## tetragonal Mg5Rh4Cu in P4/mmm
r2SCAN results
nearest neighbours (Mg–Rh): 2.62 Å
nearest neighbours (Mg–Cu): 2.71 Å

## triclinic TlCu2SnBr8 in P-1
r2SCAN+rVV10 results
nearest neighbours (Cu–Br): 2.37 Å
nearest neighbours (Sn–Br): 2.57 Å
nearest neighbours (Tl–Br): 3.33 Å

## monoclinic Na2InAcF8 in P2/m
r2SCAN results
nearest neighbours (In–F): 2.11 Å
nearest neighbours (Na–F): 2.32 Å
nearest neighbours (Ac–F): 2.43 Å

## scheelite-type RbRuO4
r2SCAN results
nearest neighbours (Ru–O): 1.72 Å
nearest neighbours (Rb–O): 2.93 Å

## LiZn2Mn3O8 in C2/m
r2SCAN+U results
nearest neighbours (Mn–O): 1.90 Å
nearest neighbours (Zn–O): 1.94 Å
nearest neighbours (Li–O): 2.01 Å

## tetragonal Mg5Zr4 in I4/mmm
r2SCAN results
nearest neighbours (Zr–Zr): 3.07 Å
nearest neighbours (Mg–Mg): 3.08 Å

## monoclinic K2HgCdF6 in P21/c
r2SCAN results
nearest neighbours (Cd–F): 2.22 Å
nearest neighbours (Hg–F): 2.29 Å
nearest neighbours (K–F): 2.63 Å

## tetragonal MgZr2Al in P4/mmm
r2SCAN results
nearest neighbours (Zr–Al): 2.94 Å
nearest neighbours (Mg–Mg): 3.02 Å

## cubic Ba2InHfO6 in Fm-3m
r2SCAN results
nearest neighbours (Hf–O): 2.07 Å
nearest neighbours (In–O): 2.15 Å
nearest neighbours (Ba–O): 2.98 Å

## monoclinic SrAgBrCl2 in P21/m
r2SCAN+rVV10 results
nearest neighbours (Ag–Cl): 2.51 Å
nearest neighbours (Ag–Br): 2.70 Å
nearest neighbours (Sr–Cl): 2.88 Å

## hexagonal CaAu9Bi2 in P63/mmc
r2SCAN results
nearest neighbours (Au–Au): 2.78 Å
nearest neighbours (Ca–Au): 3.23 Å
nearest neighbours (Au–Bi): 3.27 Å

## monoclinic Nb2MoSe2S4 in Cm
r2SCAN+rVV10 results
nearest neighbours (Nb–S): 2.47 Å
nearest neighbours (Mo–Se): 2.53 Å

## orthorhombic LaIrIn2 in Cmcm
r2SCAN results
nearest neighbours (Ir–In): 2.83 Å
nearest neighbours (La–Ir): 2.86 Å

## NbFe2Pt9 in P4/mmm
r2SCAN results
nearest neighbours (Fe–Pt): 2.70 Å
nearest neighbours (Pt–Pt): 2.76 Å
nearest neighbours (Nb–Pt): 2.77 Å

## monoclinic Y6Ir2Te3Se in C2/m
r2SCAN+rVV10 results
nearest neighbours (Y–Ir): 2.71 Å
nearest neighbours (Y–Se): 2.92 Å
nearest neighbours (Y–Te): 3.09 Å

## tetragonal Y4Ni3Ga16 in P4/mmm
r2SCAN results
nearest neighbours (Ni–Ga): 2.41 Å
nearest neighbours (Ga–Ga): 2.57 Å
nearest neighbours (Y–Ga): 2.98 Å